Simulation summary

[PBEsol+DMFT at 600 K, paramagnetic] BaNd2Mn2O7 in I4/mmm, double counting: following, bands: pbesol, kelvin: 600 (remark: 4f levels left out; 4f moments left out): charge gap of the paramagnetic DMFT solution = 0.0 eV, maximum persistent local moment μ_loc (one Cartesian component, paramagnetic DMFT) = 3.86 μB, maximum instantaneous local moment along a single axis (DMFT) = 3.989 μB